We ran DD-PBE0 on HSE06 geometries on the Fe–Be complex (Fe(Ga)–Be(Ga)) in wurtzite GaN (P63mc, no. 186) (charge -1, spin 5/2, about C1 symmetry, nucleus: Ga with 4 N at 1.93 to 1.96 Å, 3.22 Å from the atom with the most spin) and found that its ⁶⁹Ga quadrupolar coupling constant CQ is -3.12 MHz and its Voronoi atomic spin population ρ is 0.010 electrons.